DFT results

| formula | symmetry | system | functional | direction-averaged hole mass m_h (harmonic mean) [m₀] |
|---|---|---|---|---|
| ZnMg2O3 | P-3m1 | (11-20) biaxial strain, ε_∥ = +1%, ε_⊥ = 0 | PBEsol+D3 | 1.067 |